First-principles data

| Crystal | Symmetry | System | Method | Remark | ²⁷Al Fermi contact coupling A_iso [MHz] | Axial part b of the aluminum-27 hyperfine interaction (A∥ = A_iso + 2b) [MHz] |
|---|---|---|---|---|---|---|
| Al1 N1 | - | Ca-S pair (Ca_Al–S_N), charge +1, spin 1/2, about Cs symmetry, nucleus: Al with 4 N at 1.86 to 1.90 Å, 1.9 Å from the atom with the most spin, mean of 2 alike | DD-PBE0 on HSE06 geometries | the isotropic part lacks core polarization | -27.8 | 0.78 |
| α-Al2O3 | R-3c | C on Al's site next to Zn on Al's site, charge +3, spin 3/2, about C3 symmetry, nucleus: Al with 6 O at 1.81 to 2.03 Å, 1.93 Å from the atom with the most spin, mean of 3 alike | PBEsol on HSE06 geometries | a state with opposed spins is lower; the ground state is unsure; the isotropic part lacks core polarization | -6.17 | 0.23 |